Calculated properties

transition-state theory on HSE06-D3(BJ)//r²SCAN+rVV10 with a CCSD(T) cluster correction run on (2×1)-reconstructed Si₀.₅Ge₀.₅(100) surface with each dimer atom terminated by one hydrogen atom, etch step (*Ge)2(*SiH)Ge• + CH3Cl(g) → (*Ge)2(*SiH)GeCl + CH3(g) (the dangling bond taking Cl from CH3Cl), lateral cell size: 1.22 nm² (remark: this method missed its lab check on barriers; one random arrangement of the alloy; semilocal DFT tends to lower or remove radicals' barriers) finished: decadic logarithm of the barrier-crossing frequency per vacant site in s⁻¹ from the gas at 1 Torr and 25 °C = -5.0, decadic logarithm of the barrier-crossing frequency per vacant site in s⁻¹ from the gas at 1 Torr and 250 °C = -1.2, decadic logarithm of the barrier-crossing frequency per vacant site in s⁻¹ from the gas at 1 Torr and 600 °C = 1.1, log10 of the rate constant in s⁻¹ for reaction from the adsorbed state at 25 °C = 0.4, log10 of the rate constant in s⁻¹ for reaction from the adsorbed state at 250 °C = 5.8, log10 of the rate constant in s⁻¹ for reaction from the adsorbed state at 600 °C = 8.7
transition-state theory on RPBE//r²SCAN+rVV10 run on θ-TaN(0001), with a full layer of NH in the places of the next N, reaction N-TaCl4* + H → N-TaCl3* + HCl (ligand's removal by a hydrogen atom; following N-H* + TaCl5 → N-TaCl4* + HCl; the grafted Ta is bonded to one N of the surface), 0.89 nm² cell (remark: not checked against measurements; its electronic state is in doubt) finished: log10 of the number of barrier crossings per second per free site from the gas at 1 Torr, 100 °C = 2.8, log10 of the number of barrier crossings per second per free site from the gas at 1 Torr, 200 °C = 3.4, log10 of the number of barrier crossings per second per free site from the gas at 1 Torr, 300 °C = 3.7, log10 of the number of barrier crossings per second per free site from the gas at 1 Torr, 400 °C = 4.0
transition-state theory on RPBE//r²SCAN+rVV10 run on Ge(100)(2×1) with two H atoms per dimer (one on each Ge), etch step (*Ge)2(*GeH)Ge• + CCl4(g) → (*Ge)2(*GeH)GeCl + CCl3(g) (the dangling bond taking Cl from CCl4), lateral cell size: 1.28 nm² (remark: r2SCAN+rVV10 missed its lab check on barriers; semilocal DFT tends to lower or remove radicals' barriers) finished: decadic logarithm of the barrier-crossing frequency per vacant site in s⁻¹ from the gas at 1 Torr and 25 °C = -2.0, decadic logarithm of the barrier-crossing frequency per vacant site in s⁻¹ from the gas at 1 Torr and 250 °C = -0.2, decadic logarithm of the barrier-crossing frequency per vacant site in s⁻¹ from the gas at 1 Torr and 600 °C = 0.9
transition-state theory on HSE06-D3(BJ)//r²SCAN+rVV10 run on clean GaAs(110) surface under −1.5% in-plane strain, reaction AsH3(g) → AsH2* + H* (dissociative adsorption; AsH2 goes to the Ga atom and H to the As atom) at two bonded surface atoms (bare Ga and bare As), 1.31 nm² simulation cell (remark: r2SCAN+rVV10 missed its lab check on barriers) finished: log10 of the number of barrier crossings per second per free site from the gas at 1 Torr, 400 °C = -0.7, log10 of the number of barrier crossings per second per free site from the gas at 1 Torr, 550 °C = 0.0, log10 of the number of barrier crossings per second per free site from the gas at 1 Torr, 700 °C = 0.5, log10 of the rate constant in s⁻¹ from the adsorbed state at 400 °C = 3.8, log10 of the rate constant in s⁻¹ from the adsorbed state at 550 °C = 5.5, log10 of the rate constant in s⁻¹ from the adsorbed state at 700 °C = 6.6
transition-state theory on RPBE//r²SCAN+rVV10 run on α-cristobalite SiO2(101) with 4.9 single silanols per nm², reaction O-Mo(NtBu)2(NMe2)* + H2O → O-Mo(NtBu)(NHtBu)(NMe2)(OH)* (addition across a double bond; following O-H* + Mo(NtBu)2(NMe2)2 → O-Mo(NtBu)2(NMe2)* + HNMe2; the grafted Mo is bonded to one O of the surface), 1.63 nm² cell (remark: not checked against measurements) finished: log10 of the number of barrier crossings per second per free site from the gas at 1 Torr, 100 °C = -5.9, log10 of the number of barrier crossings per second per free site from the gas at 1 Torr, 200 °C = -4.3, log10 of the number of barrier crossings per second per free site from the gas at 1 Torr, 300 °C = -3.3, log10 of the number of barrier crossings per second per free site from the gas at 1 Torr, 400 °C = -2.5, log10 of the rate constant in s⁻¹ from the adsorbed state at 100 °C = 2.8
transition-state theory on RPBE//r²SCAN+rVV10 run on NH₂/NH-terminated β-Si₃N₄(0001) (6.0 and 6.0 nm⁻², respectively), reaction N-SiH2(NEt2)* + N2H4 → N-SiH2(NHNH2)* + HNEt2 (co-reactant's ligand exchange; following N-H* + SiH2(NEt2)2 → N-SiH2(NEt2)* + HNEt2; the grafted Si is bonded to one NH of the surface), computational cell spanning 1.50 nm^2 (remark: r2SCAN+rVV10 missed its lab check on barriers) finished: log10 of the number of barrier crossings per second per free site from the gas at 1 Torr and 100 °C = -17.9, log10 of the number of barrier crossings per second per free site from the gas at 1 Torr and 200 °C = -13.8, log10 of the number of barrier crossings per second per free site from the gas at 1 Torr and 300 °C = -11.0, log10 of the number of barrier crossings per second per free site from the gas at 1 Torr and 400 °C = -9.1
transition-state theory on r²SCAN+rVV10 run on otherwise H-covered 4H-SiC(0001), reaction H(g) + SiH2Cl* → SiH2* + HCl(g) (abstraction by a radical) at a surface Si atom, with an H-terminated Si neighbour, 0.98 nm² supercell (remark: this method missed its lab check on barriers) finished: log10 of the number of barrier crossings per second per free site from the gas at 1 Torr, 1100 °C = 4.6, log10 of the number of barrier crossings per second per free site from the gas at 1 Torr, 1350 °C = 4.8, log10 of the number of barrier crossings per second per free site from the gas at 1 Torr, 1600 °C = 4.9
transition-state theory on HSE06-D3(BJ)//r²SCAN+rVV10 with a CCSD(T) cluster correction run on Si(100)-(2×1) with a monolayer of hydrogen (one H on every dimerized Si), reaction Si-H* + SiH3Me → Si-SiH2Me* + H2 (ligand exchange on a hydrogen-ended surface), computational cell spanning 1.18 nm^2 (remark: not checked against measurements; a lower path may exist) finished: log10 of the number of barrier crossings per second per free site from the gas at 1 Torr and 100 °C = -30.9, log10 of the number of barrier crossings per second per free site from the gas at 1 Torr and 200 °C = -23.9, log10 of the number of barrier crossings per second per free site from the gas at 1 Torr and 300 °C = -19.3, log10 of the number of barrier crossings per second per free site from the gas at 1 Torr and 400 °C = -16.1, log10 of the rate constant (s⁻¹) for reaction from the adsorbed state at 100 °C = -25.1, log10 of the rate constant (s⁻¹) for reaction from the adsorbed state at 200 °C = -17.3